First-principles data

## AlZnIr2(110) [Fm-3m], 10.6 Å film
HISS+SOC results
E_vac − EF: 4.9 eV